Calculated properties

r2SCAN meta-GGA run on cubic Cu (Fm-3m), constant hydrostatic P = −2 GPa, tension ∥ [100], other σij relaxed, σ and ε referenced to the state under P alone (remark: past the first instability in r2SCAN) finished: true stress at 12.5% elongation = 12.7 GPa, true stress at 15% elongation = 15.3 GPa, true stress at 17.5% elongation = 17.7 GPa, true stress at 20% elongation = 19.8 GPa, true stress at 22.5% elongation = 21.7 GPa, true stress at 25% elongation = 23.1 GPa
r2SCAN meta-GGA run on cubic C (Fd-3m), [111] tensile test at a constant confining pressure of 4 GPa, other stresses relaxed, stress and strain measured from the hydrostatically compressed state finished: true stress at 13.2% elongation = 90.3 GPa, true stress at 13.8% elongation = 89.7 GPa, true stress at 14.4% elongation = 89.0 GPa, true stress at 15% elongation = 82.9 GPa